{"compound": "WReS4", "space_group": "Cm", "method": "r2SCAN+D3(BJ)", "volume [Å³/atom]": 17.8}
{"compound": "Li3Hg2In3S8", "space_group": "P-4", "method": "SevenNet-0 (machine-learned potential)", "volume [Å³/atom]": 24.3}
{"compound": "SiTe (silicon monotelluride)", "space_group": "No. 36", "method": "rVV10", "volume [Å³/atom]": 29.2}
{"compound": "ScTi2Fe3", "space_group": "No. 123", "method": "r2SCAN", "volume [Å³/atom]": 13.3}
{"compound": "Bi2Ge2O7", "space_group": "No. 12", "method": "SG4", "volume [Å³/atom]": 14.9}
{"compound": "LaCe2Fe3Ge9", "space_group": "No. 42", "method": "LDA", "volume [Å³/atom]": 17.4}
{"compound": "Zn2Cr3AlSe8", "space_group": "R-3m", "method": "MACE-MPA-0 (machine-learned potential)", "volume [Å³/atom]": 21.3}
{"compound": "CdI2-type nickel dioxide", "method": "vdW-DF-C09", "volume [Å³/atom]": 9.3}
{"compound": "KScSeTe", "space_group": "No. 160", "method": "PBEsol", "volume [Å³/atom]": 28.2}
{"compound": "FeSc2Si2", "space_group": "Immm", "method": "r2SCAN", "volume [Å³/atom]": 15.9}
{"compound": "CrPd2Ag", "space_group": "No. 123", "method": "PET-OMat-S (machine-learned potential)", "volume [Å³/atom]": 15.6}
{"compound": "Y6CoBiSb", "space_group": "No. 174", "method": "SOGGA11", "volume [Å³/atom]": 28.6}